Calculated properties

tetragonal RhZrMg (100) in P4/nmm, 13.0 Å thin film / HSE12s / work function 3.87 eV
hexagonal Cu₃Ni₂Pt (11-20) in P-6m2, 5.2 Å thin film / PBEsol / work function 4.85 eV
La6PAs5 in C2/m, (010) surface, 19.4 Å film / PBEsol / work function 3.45 eV
Z phase (CrNbN), (110) face, 6.4 Å thin film / r2SCAN / work function 3.70 eV
hexagonal InPd₂Sr (10-10) in P6₃/mmc, 11.9 Å thin film / PBEsol / work function 3.51 eV
cubic InCu₂Hf (110) in Fm-3m, 6.7 Å thin film / PBEsol / work function 4.59 eV
BaSrPt2Ga2 in P-3m1, (11-20) surface, 10.9 Å film / r2SCAN / work function 3.09 eV
germanium(II) telluride, As atom occupying a Te lattice site (2-fold site) in a sheet, 1 out of 16 / rev-vdW-DF2 / work function 4.72 eV
monoclinic Al₇Mg₂Ca₃ (100) in C2/m, 13.8 Å thin film / PBEsol / work function 3.44 eV
tetragonal CuCo₂Ti₂ (101) in P4/mbm, 10.5 Å thin film / r2SCAN / work function 3.73 eV
monoclinic V₂Hf₂C₃ (001) in C2/m, 14.9 Å thin film / HISS (remark: doubtful) / work function 4.14 eV
tetragonal CuNiNb₆ (100) in I4/mmm, 4.6 Å thin film / HSE06 / work function 4.39 eV
TiRhSi in Pnma, (100) surface, 6.2 Å film / HSE06 / work function 3.12 eV
tetragonal Rh₄WMg₃ (100) in I4/mmm, 4.3 Å thin film / r²SCAN+D3(BJ)-ATM / work function 4.03 eV
tetragonal BiSn₂Ga (110) in I-42d, 4.5 Å thin film / mBEEF (remark: doubtful) / work function 4.29 eV
Mo₂Ti₃, (0001)-oriented film, around 9 Å thick, {111} surface in the parent cubic setting, substitutional Nb on the outermost Ti sites / r2SCAN / work function 3.71 eV